Computed values

Formula; Symmetry; System; Theory; Remark; Result
wurtzite GaN; -; In dopant on a Ga site neighboring a Be dopant on a Ga site, charge 0, spin 1/2, about C1 symmetry, nucleus: N with 4 Ga at 1.95 to 1.96 Å, 2.98 Å from the atom with the most spin; PBEsol on HSE06 geometries; -; "isotropic ¹⁴N hyperfine coupling a 2.87 MHz; axial ¹⁴N hyperfine coupling b (A∥ = a + 2b) 2.82 MHz; quadrupole coupling eQVzz/h of ¹⁴N 0.28 MHz; net spin on the atom (in its Voronoi cell) 0.053 electrons"
bare monoclinic HfO2(001); -; "surface Hf atom (bonded to 4 O, and to C of the adsorbate; 0.9 Å below the adsorbate-free surface's top heavy atom) beside intact adsorbed SiMe3(NHSiMe3), coverage 0.95 per nm²"; r²SCAN on r²SCAN+rVV10 geometries; "the surface is metastable, as it has a lower form; at best metastable, as a reacted form is lower; a bond of the surface opens"; "Bader charge of Hf (ground state) 2.50 e; Bader charge of Hf (with the core hole, counting its charge) 2.63 e"
hexagonal Hf; P63/mmc; germanium on a hafnium site at an I2-type (0001) stacking fault; DFT-r2SCAN; not checked against measurements; segregation energy (on the site nearest the fault plane, negative if bound) -0.367 eV
complex of one nitrogen vacancy and 2 hydrogen atoms near the interface of Al2SiO5 on GaN(0001); -; 1.5 Å deep in GaN, interface 1, Ga-face (0001) GaN/Al2SiO5; HISS; "one site in one model; the defect moves or rebonds away from this site; includes a wider rearrangement of the stack; its depth differs with its charge; the same calculation in HSE06 missed its lab check"; transition level above valence band of GaN (+3/+1) 2.29 eV